Computed values

hydroxylated monoclinic ZrO2(-111), with 4.5 bridging OH per nm², F atom (bonded to S, and to Zr of the surface) of intact adsorbed SF6, coverage 0.75 per nm²
functional: PBEsol ΔSCF on r2SCAN+rVV10 geometries
remark: not checked against measurements; less sure, as electrons probably drifted into a level that the hole pulls down
F 1s binding energy shift relative to F bonded to S in gas-phase SF6: -1.24 eV

reaction TaH3Cp2(g) + 3 SiH2Cl2(g) → TaSi2(s) + SiCl2(g) + 5 C2H2(g) + 5/2 H2(g) + 4 HCl(g)
functional: CCSD(T) with measured sublimation enthalpies and rev-vdW-DF2's formation energy of the solid
enthalpy change of the reaction at 298 K: 13.04 eV

isolated Sb adatom at the B-type step (triangular microfacet) on Ti(0001)
functional: DFT (PBEsol)
step-foot site energy referenced to the terrace: -0.587 eV

SiC (P63mc), Mo on Si's site at the Si core of the basal 90° Shockley partial, 4H polytype, Burgers vector 1/3⟨1-100⟩, line along ⟨11-20⟩, glide plane (0001), core structure: glide set, with the single-period reconstruction, one defect per 12.3 Å of line
functional: HSE06 on r2SCAN geometries
remark: the same calculation in r2SCAN missed its lab check in Si
binding energy to the dislocation (positive = attractive) at a Fermi level 0.76 eV above the VBM: 1.24 eV
binding energy to the dislocation (positive = attractive) at a Fermi level 2.61 eV above the VBM: 1.31 eV